First-principles data

According to DFT-r2SCAN, intermetallic W5Pb (space group No. 65) (remark: without LO-TO splitting) has a highest-frequency Γ mode without LO–TO splitting of 214 1/cm. At the MACE-MPA-0 (machine-learned potential) level, Pb2MgN6C6O6 (space group No. 148) shows an enthalpy of formation of -0.89 eV/atom.